| formula | case | functional | remark | binding energy (positive if bound) relative to interstitial F 5.9 Å into the amorphous GeO2 (Fermi level at the VBM of Ge) [eV] | binding energy (positive if bound) relative to interstitial F 5.9 Å into the amorphous GeO2 (Fermi level at mid-gap of Ge) [eV] |
|---|---|---|---|---|---|
| near-interface Ge dangling bond (three O neighbours) with an extra F, GeO<sub>2</sub> on Ge(111) | 5.9 Å from interface 2 on the amorphous GeO<sub>2</sub> side | r²SCAN | one site in one model; its depth differs with its charge; the site was built around H, so may be tight; a lower structure may be missing; not checked against measurements | 2.13 | 2.13 |